formula; symmetry; method; remark; E_mix (ref. AgAlO2 and AgScO2, both R-3m) [meV/atom]
monoclinic Ag3ScAl2O6 (silver scandium aluminum oxide); C2/m; WC; doubtful: it includes the strain energy of another functional's geometry; 24.67